| Formula | Space group | System | Theory | γ_surf [J/m^2] |
|---|---|---|---|---|
| ScSiTe3 | R-3 | (0001)-oriented surface | r²SCAN+rVV10 | 0.1 |
| VRu3Si2 (vanadium ruthenium silicide) | P4/nmm | (101)-oriented surface | r2SCAN | 2.1 |
| ZrTiCrMn3 | P63mc | (10-12) surface | r2SCAN | 2.1 |
| Ti2BC | C2/m | (223)-oriented surface | r2SCAN | 2.4 |